Task: estimate the harmonic transition-state theory on r2SCAN+rVV10//rev-vdW-DF2 result for SiCl2(CH3)2* → SiCl2CH3* + CH3* on Ru(0001) (remark: the same calculation in rev-vdW-DF2 missed its lab check on barriers; the path may rise further; only an estimate, as no saddle converged; further bonds break past the saddle).
Answer: 200 °C forward rate constant, log10(k/s⁻¹) 9.9, 300 °C forward rate constant, log10(k/s⁻¹) 10.2, 400 °C forward rate constant, log10(k/s⁻¹) 10.5, log10 of the backward rate constant in site⁻¹ s⁻¹ at 300 °C and unit coverages -3.1 and log₁₀ of the surface reaction probability per collision from the gas phase at 300 °C 0.0

Task: estimate the harmonic transition-state theory on r2SCAN+rVV10//rev-vdW-DF2 result for the reaction of adsorbed Mo(CO)6 with adsorbed O to give adsorbed Mo(CO)5 and adsorbed CO2 on Mo(110) pre-covered with 9.1 O atoms per nm² (1.75 nm² surface supercell) (remark: the same calculation in rev-vdW-DF2 missed its lab check on clean surfaces' barriers; the barrier may be too high, as the path starts above the reactants' lowest state; the saddle has no imaginary mode on a rigid slab; may be too fast, as any rise to the separated fragments isn't counted).
Answer: log₁₀(k1/s⁻¹), forward step, per site with θ = 1 for each adsorbed reactant, T = 200 °C -15.8, log₁₀(k1/s⁻¹), forward step, per site with θ = 1 for each adsorbed reactant, T = 300 °C -10.9 and log₁₀(k1/s⁻¹), forward step, per site with θ = 1 for each adsorbed reactant, T = 400 °C -7.5

Q: What does harmonic transition-state theory on RPBE//rev-vdW-DF2 give for dissociation of adsorbed cyclo[CH2CHCHCHCH2CHCHCH] into cyclo[CCHCH2CHCHCHCH2CH]* and H* on Rh(111)?
A: The 200 °C forward rate constant, log10(k/s⁻¹) is 7.9, the 300 °C forward rate constant, log10(k/s⁻¹) is 8.8, the 400 °C forward rate constant, log10(k/s⁻¹) is 9.5 and the log10 of the backward rate constant in site⁻¹ s⁻¹ at 300 °C and unit coverages is 8.6.